{"compound": "alpha-lanthanum sesquisulfide", "method": "r²SCAN", "bulk modulus B [GPa]": 74}
{"compound": "Ag2GaAlTe4", "space_group": "I-4", "method": "r²SCAN", "bulk modulus B [GPa]": 47}
{"compound": "CaZn3O4", "space_group": "Cm", "method": "r²SCAN", "bulk modulus B [GPa]": 123}
{"compound": "Sc2TiN3", "space_group": "C2/m", "method": "r²SCAN", "bulk modulus B [GPa]": 240}
{"compound": "Sc5OsZn4", "space_group": "P4/mmm", "method": "r²SCAN", "bulk modulus B [GPa]": 95}
{"compound": "Ti3NiAl2N", "space_group": "Fd-3m", "method": "r²SCAN", "bulk modulus B [GPa]": 177}
{"compound": "Mg2GeSiN4", "space_group": "Pc", "method": "r²SCAN", "bulk modulus B [GPa]": 174}
{"compound": "Hf3GaC2", "space_group": "P63/mmc", "method": "r²SCAN", "bulk modulus B [GPa]": 170}